formula & space group & system & functional & result \\
\hline
tetragonal Cu2CdGeTe4 & I-4, #82 & - & MACE-MPA-0+D3(BJ) (machine-learned potential) & single-crystal elastic constant C44 20.12 GPa; polycrystalline Poisson's ratio ν (Hill average) 0.369; aggregate compressional wave velocity V_P 3.329 km s⁻¹; aggregate shear-wave velocity V_S 1.519 km s⁻¹; elastic Debye temperature θ_D 166.9 K \\
tetragonal LaCoSn6 & P4/mmm, #123 & at p = 1.5 GPa & r2SCAN+rVV10 & average volume per atom 25 Å³/atom \\